Calculated properties

## Nb2Sn3S7Se3 (Cm), ultrathin sheet, 2 layers
r2SCAN+D3(BJ) results
cleavage energy: 0.33 J/m2